Simulation summary

## tetragonal Cu1 Hf3 [No. 123], Ni-for-Cu substitution (NiCu), substitution level 1/8
DFT-PBEsol results
ΔE_sub: -0.58 eV

## Sn3Ge7Si6 [Cm], P substituting for Ge (site 2 of 7), 1 in 14
DFT-PBEsol results
remark: doubtful
ΔE_sub: 0.22 eV

## monoclinic ordered Cd0.25Zn0.75S0.5Se0.5 [No. 8], In-for-Cd substitution (InCd), substitution level 1/4
GAM results
remark: doubtful: it includes the strain energy of another functional's geometry
ΔE_sub: 1.22 eV

## tetragonal B2 Nb2 Ru1 [No. 128], C-for-B substitution (CB), substitution level 1/16
PET-OMat-S (machine-learned potential) results
ΔE_sub: 1.40 eV

## L12 Ni3Sn [Pm-3m], Ge substituting for Ni, 1 in 24
DFT-HSE06 results
remark: doubtful: it includes the strain energy of another functional's geometry
ΔE_sub: 0.28 eV

## triclinic Al2 As4 Ba2 Mg1 [No. 2], Na-for-Mg substitution (NaMg), substitution level 1/4
PBEsol+D3(BJ) results
remark: doubtful: it includes the strain energy of another functional's geometry
ΔE_sub: 0.57 eV

## BeGePAs [I212121], C substituting for P, 1 in 16
DFT-HSE06 results
remark: doubtful: it includes the strain energy of another functional's geometry
ΔE_sub: 3.03 eV

## tetragonal Mo1 Ru3 Si2 [No. 123], Mn-for-Ru substitution (MnRu) (13-fold site), substitution level 1/12
DFT-PBEsol results
ΔE_sub: 0.59 eV

## monoclinic Cu1 Mg1 Y1 [No. 12], Cd-for-Mg substitution (CdMg), substitution level 1/12
DFT-r2SCAN results
ΔE_sub: -0.38 eV

## tetragonal Hf1 Mo1 O4 [No. 141], Sb-for-Mo substitution (SbMo), substitution level 1/4
DFT-HSE06 results
remark: doubtful: it includes the strain energy of another functional's geometry
ΔE_sub: 2.99 eV

## double perovskite Ba2NiOsO6, Rb-for-Ba substitution (RbBa), substitution level 1/8
DFT-PBEsol results
ΔE_sub: 3.24 eV

## A15 V3Sn [Pm-3n], Cr substituting for Sn, 1 in 8
r2SCAN+rVV10 results
ΔE_sub: 0.77 eV

## cubic Al2 C1 V3 [No. 213], B-for-C substitution (B_C), substitution level 1/4
optB86b-vdW results
remark: doubtful: it includes the strain energy of another functional's geometry
ΔE_sub: 0.58 eV

## tetragonal ordered Cd0.25Zn0.75S0.5Te0.5 [No. 115], As-for-S substitution (AsS), substitution level 1/8
rVV10 results
remark: doubtful: it includes the strain energy of another functional's geometry
ΔE_sub: 1.95 eV

## In3Au3PdSn2 [P3m1], Cd substituting for Sn (10-fold site), 1 in 8
DFT-r2SCAN results
remark: doubtful
ΔE_sub: -0.27 eV

## H-phase Ti2AlC, W-for-Al substitution (WAl), substitution level 1/8
optB86b-vdW results
remark: doubtful: it includes the strain energy of another functional's geometry
ΔE_sub: 2.51 eV